Computed values

- InSnSb (Cm): r²SCAN+rVV10 colour CIELAB (L*) 91, colour CIELAB (a*) -1, colour CIELAB (b*) 0.00, colour CIELAB (C*) 1
- Sc3InAl2 (P4/mmm): r²SCAN colour CIELAB (L*) 75, colour CIELAB (a*) 2, colour CIELAB (b*) 0.00, colour CIELAB (C*) 2
- Pd5P2 (C2/c): r²SCAN colour CIELAB (L*) 77, colour CIELAB (a*) 1, colour CIELAB (b*) 10, colour CIELAB (C*) 10
- Pd8ZnSb2 (Immm): r²SCAN colour CIELAB (L*) 82, colour CIELAB (a*) 0.00, colour CIELAB (b*) 5, colour CIELAB (C*) 5
- MgFeP (P4/nmm): r²SCAN colour CIELAB (L*) 72, colour CIELAB (a*) 2, colour CIELAB (b*) 0.00, colour CIELAB (C*) 2
- Zr4ZnAlN2 (P-6m2): r²SCAN colour CIELAB (L*) 76, colour CIELAB (a*) 0.00, colour CIELAB (b*) -3, colour CIELAB (C*) 3
- Zr2Ti5Ni2Zn (P4/mbm): r²SCAN colour CIELAB (L*) 81, colour CIELAB (a*) -1, colour CIELAB (b*) 4, colour CIELAB (C*) 4
- Ce3TiSb5 (P63/mcm): r²SCAN+rVV10 colour CIELAB (L*) 76, colour CIELAB (a*) 0.00, colour CIELAB (b*) 2, colour CIELAB (C*) 2